Calculated properties

When Dy on AlGaSb2(001) is calculated with DFT (r2SCAN), the specific interfacial energy is -2.56 J/m^2.
When AlN(000-1) covered by Hf2Ga3 is calculated with DFT (r2SCAN), the specific interfacial energy is 2.12 J/m^2.
We ran DFT (r2SCAN) on AlGaN2(000-1) covered by Hf5Ge3 and found that its specific interfacial energy is 0.45 J/m^2.
We ran DFT (r2SCAN) on Ti on CdZnTe2(001) and found that its specific interfacial energy is 0.14 J/m^2.
We ran DFT (r2SCAN) on 4H-SiC(0001) covered by YH2 and found that its specific interfacial energy is 1.47 J/m^2.
When RhO2 on GaN(0001) is calculated with DFT (r2SCAN), the specific interfacial energy is -1.45 J/m^2.
When LaIr5 on Si(001) is calculated with DFT (r2SCAN), the specific interfacial energy is -1.35 J/m^2.
When O-terminated diamond(111) covered by Cu is calculated with DFT (r2SCAN), the specific interfacial energy is -0.79 J/m^2.
When Si(100) covered by Ni3Si, with P segregation is calculated with DFT (r2SCAN), the specific interfacial energy is 0.67 J/m^2.
We ran DFT (r2SCAN) on AlAs(001) covered by MoAl5 and found that its specific interfacial energy is 1.28 J/m^2.
We ran DFT (r2SCAN) on Ga2AsP(110) covered by ScPd and found that its specific interfacial energy is 0.09 J/m^2.
We ran DFT (r2SCAN) on YRh5 on ZnO(0001) and found that its specific interfacial energy is -0.13 J/m^2.
When Si(100) covered by WSi2, with Ag segregation is calculated with DFT (r2SCAN), the specific interfacial energy is 1.76 J/m^2.
When CoSi2 on ZnSe(001) is calculated with DFT (r2SCAN), the specific interfacial energy is 1.56 J/m^2.
We ran DFT (r2SCAN) on BeTe(001) covered by YGe and found that its specific interfacial energy is -0.16 J/m^2.
When CdTe(110) covered by HfSn is calculated with DFT (r2SCAN), the specific interfacial energy is 0.51 J/m^2.